DFT results

rev-vdW-DF2//r²SCAN+rVV10 predicts that HfCl4 adsorbed on a full inhibitor layer of (dimethylamino)trimethylsilane (bound by SiMe3(NMe2) → SiC3H9* + C2H6N*; 1.1 per nm²) on (2×2) oxygen-covered Ru(0001) surface (¼ ML in threefold hcp sites) (surface cell area 1.76 nm²) (remark: not checked against measurements; the inhibitors move aside, over an unknown barrier) has a molecular E_ads, negative for exothermic adsorption of -1.80 eV. HSE06-D3(BJ)//r²SCAN+rVV10 gives (1,3-cyclohexadiene)(methylcyclopentadienyl)iridium adsorbed on amorphous SiO2 film surface with an areal OH density of 4.1/nm² (surface cell area 1.45 nm²) (remark: not checked against measurements; one patch of a glass that a learned potential made; the slab has a lower form) a molecular E_ads, negative for exothermic adsorption of -1.19 eV. optB88-vdW//r²SCAN+rVV10 gives tricarbonyl(trimethylenemethane)ruthenium adsorbed on a full inhibitor layer of acetone (bound by acetone → C3H5O* + ½ H2; 3.4 per nm²) on pristine (100) surface of TiN (surface cell area 1.78 nm²) (remark: not checked against measurements; its electronic state is in doubt) a molecular E_ads, negative for exothermic adsorption of -0.67 eV. HSE06-D3(BJ)//r²SCAN+rVV10 gives tetrakis(dimethylamido)hafnium adsorbed on a full inhibitor layer of butyltrihydroxysilane (bound by Si(nBu)(OH)3 + OH* → SiC4H11O3* + H2O; 4.2 per nm²) on amorphous HfO2 film surface with an areal OH density of 6.7/nm² (surface cell area 1.19 nm²) (remark: not checked against measurements; one patch of a glass that a learned potential made; the reference layer relaxed to a lower form) a molecular E_ads, negative for exothermic adsorption of -0.74 eV. rev-vdW-DF2//r²SCAN+rVV10 predicts that bis(ethylbenzene)molybdenum adsorbed on a full inhibitor layer of butanethiol (bound by BuSH → C4H9S* + ½ H2; 6.1 per nm²) on clean (110) facet of W (surface cell area 1.48 nm²) (remark: not checked against measurements; a structure isn't fully relaxed) has a molecular E_ads, negative for exothermic adsorption of -0.49 eV.